Simulation summary

Formula	Symmetry	Functional	Result
MgNi3C	Pm-3m	r²SCAN	mean Bader charge (Mg) 1.60 e; mean Bader charge (Ni) -0.16 e; mean Bader charge (C) -1.13 e
KHg2AuBr8	P-1	r2SCAN+rVV10	mean Bader charge (K) 0.85 e; mean Bader charge (Hg) 0.70 e; mean Bader charge (Au) 0.56 e; mean Bader charge (Br) -0.35 e
CaAg4In4	I4/m	r²SCAN	mean Bader charge (Ca) 1.42 e; mean Bader charge (Ag) -0.45 e; mean Bader charge (In) 0.10 e
Ni5Zn2GaB2	P4/mbm	r²SCAN	mean Bader charge (Ni) -0.15 e; mean Bader charge (Zn) 0.54 e; mean Bader charge (Ga) 0.19 e; mean Bader charge (B) -0.26 e
CuNa2F5	No. 44	r²SCAN	mean Bader charge (Na) 0.92 e; mean Bader charge (Cu) 1.72 e; mean Bader charge (F) -0.71 e
Zr4CuZn	P4/mmm	r²SCAN	mean Bader charge (Cu) -1.29 e; mean Bader charge (Zn) -1.19 e
Al2Zn15Ba2	No. 166	r²SCAN	mean Bader charge (Ba) 1.09 e; mean Bader charge (Zn) -0.19 e; mean Bader charge (Al) 0.32 e
Pd7Ca2	No. 166	r²SCAN	mean Bader charge (Ca) 1.43 e; mean Bader charge (Pd) -0.41 e
C18H11BrCl2N2O	No. 2	r2SCAN+rVV10	mean Bader charge (C) 0.15 e; mean Bader charge (H) 0.15 e; mean Bader charge (O) -1.16 e; mean Bader charge (N) -1.33 e; mean Bader charge (Br) -0.10 e; mean Bader charge (Cl) -0.25 e
GaInLa2	No. 225	r²SCAN	mean Bader charge (La) 1.20 e; mean Bader charge (In) -1.22 e; mean Bader charge (Ga) -1.18 e
Zn3Ti2Sc	No. 123	r²SCAN	mean Bader charge (Sc) 1.42 e; mean Bader charge (Ti) 1.09 e; mean Bader charge (Zn) -1.20 e
Ga4Sr3	No. 71	r²SCAN	mean Bader charge (Sr) 1.33 e; mean Bader charge (Ga) -0.99 e
TiNi3Zn2	P-3m1	r²SCAN	mean Bader charge (Ti) 1.42 e; mean Bader charge (Ni) -0.55 e; mean Bader charge (Zn) 0.11 e
Ga2CoFe4	No. 166	r²SCAN	mean Bader charge (Fe) 0.06 e; mean Bader charge (Co) -0.28 e; mean Bader charge (Ga) 0.03 e
Al4Na14O13	No. 14	r²SCAN	mean Bader charge (Na) 0.85 e; mean Bader charge (Al) 2.53 e; mean Bader charge (O) -1.70 e
Y2Rb2SeS3	No. 156	r2SCAN+rVV10	mean Bader charge (Rb) 0.79 e; mean Bader charge (Y) 2.02 e; mean Bader charge (Se) -1.37 e; mean Bader charge (S) -1.42 e